DFT results

O vacancy near the interface of monoclinic HfO₂(001) on amorphous SiO₂, 0.5 Å into the monoclinic HfO2 from interface 2, total charge 0, reaction: the O vacancy + H2 → 2 H on its cations | HSE06 (remark: one path at one site in one model; the start is hardly a minimum; not checked against measurements) | relative energy of the initial state (zero: separated neutral site and H₂ gas molecule): 1.46 eV
an O vacancy near the interface of Al2O3 on Al0.25Ga0.75N(0001), 1.1 Å into the amorphous Al2O3 from interface 1, the Ga face, (0001), of Al0.25Ga0.75N against Al2O3, total charge 0, reaction: the O vacancy + H2 → 2 H on its cations | HSE06 (remark: one path at one site in one model; not checked against measurements) | relative energy of the initial state (zero: separated neutral site and H₂ gas molecule): 0.88 eV | ETS relative to neutral site + H₂(g): 1.09 eV | EFS − E(site⁰) − E(H₂, gas): -1.09 eV
regular Si–O bond near the interface in a HfO₂/SiO₂/Si(110) stack, 1.0 Å into the amorphous SiO2 from interface 1, the upper (110) face of Si against SiO2, total charge 0, reaction: among the atoms of Si-O + H2, a step that breaks H-H and forms O-H and Si-H | r²SCAN (remark: one path at one site in one model; may include a change elsewhere in the stack; the reactants have a lower arrangement; not checked against measurements) | relative energy of the initial state (zero: separated neutral site and H₂ gas molecule): 0.87 eV
an O vacancy near the interface of amorphous Hf0.5Zr0.5O2 on amorphous SiO2, 1.9 Å into the amorphous SiO2 from interface 1, total charge 0, reaction: Si-Si + H2 → Si-H + H-Si | r2SCAN+rVV10 (remark: one path at one site in one model; may include a change elsewhere in the stack; not checked against measurements) | relative energy of the initial state (zero: separated neutral site and H₂ gas molecule): -0.09 eV | ETS relative to neutral site + H₂(g): 2.61 eV | EFS − E(site⁰) − E(H₂, gas): 0.56 eV
oxygen vacancy near the SiO₂/GaN(11̄00) interface, 0.7 Å into the amorphous SiO2 from interface 1, total charge 0, reaction: the O vacancy + H2 → 2 H on its cations | r²SCAN (remark: one path at one site in one model; an end point may not be fully relaxed; not checked against measurements) | relative energy of the initial state (zero: separated neutral site and H₂ gas molecule): 0.28 eV
regular Hf–O bond near the a-HfO₂/monolayer MoS₂ interface, 1.6 Å into the amorphous HfO2 from interface 1, total charge 0, reaction: Hf-O + H2 → Hf-H + H-O | HSE06+D3(BJ) (remark: one path at one site in one model; not checked against measurements) | relative energy of the initial state (zero: separated neutral site and H₂ gas molecule): 0.50 eV | ETS relative to neutral site + H₂(g): 1.04 eV | EFS − E(site⁰) − E(H₂, gas): 0.79 eV
intact Si–N bond close to the Si₃N₄/polar-face Al₀.₂₅Ga₀.₇₅N interface, 1.1 Å into the amorphous Si3N4 from interface 2, the N face, (000-1), of Al0.25Ga0.75N against Si3N4, total charge 0, reaction: Si-N + H2 → Si-H + H-N | HSE06 (remark: one path at one site in one model; the bonds that change differ from those named; not checked against measurements) | relative energy of the initial state (zero: separated neutral site and H₂ gas molecule): 0.21 eV | ETS relative to neutral site + H₂(g): 2.54 eV | EFS − E(site⁰) − E(H₂, gas): 0.23 eV
O vacancy near the amorphous La₂O₃/amorphous SiO₂ interface, 0.3 Å into the amorphous SiO2 from interface 1, total charge 0, reaction: the O vacancy + H2 → 2 H on its cations | HISS (remark: one path at one site in one model; may include a change elsewhere in the stack; not checked against measurements) | relative energy of the initial state (zero: separated neutral site and H₂ gas molecule): 0.48 eV | ETS relative to neutral site + H₂(g): 0.56 eV | EFS − E(site⁰) − E(H₂, gas): -0.64 eV